DFT results

Crystal  Space group  System  Method  Remark  Energy of formation [eV per atom]
PdCo5  P-6m2  -  revPBE  doubtful: it includes the strain energy of another functional's geometry  0.06
AlB5N6  R32  -  LDA  doubtful: it includes the strain energy of another functional's geometry  -1.54
Ge2As2STe4  Cm  -  PET-OMat-S (machine-learned potential)  -  -0.02
Zn3In2S6  P3m1  -  LDA  -  -0.83
PtNi3Al4  R3  -  r²SCAN  doubtful: it includes the strain energy of another functional's geometry  -0.75
Sn2SSe3  P-3m1  P-3m1 configuration, 12% heteroatomic pairs  LDA  -  -0.35
Ti10Ge5Si  Amm2  -  PBE  doubtful: it includes the strain energy of another functional's geometry  -0.70
MgCdZn2O4  P3m1  -  PBEsol  -  -1.65
SrC2N2Se2  C2/c  -  optB88-vdW  doubtful: it includes the strain energy of another functional's geometry  -0.43
YSc2InN4  Cmme  -  PW91  doubtful: it includes the strain energy of another functional's geometry  -1.55
WGeSi  I4mm  -  PBE  -  -0.11
Co2NiSi6  C2/c  -  r²SCAN  doubtful: it includes the strain energy of another functional's geometry  -0.43